Calculated properties

r2SCAN predicts that Mn₄ScN₅ (Immm) has a bulk modulus K of 197 GPa.

r2SCAN predicts that ZnHf2O5 (Cmcm) has a bulk modulus K of 167 GPa.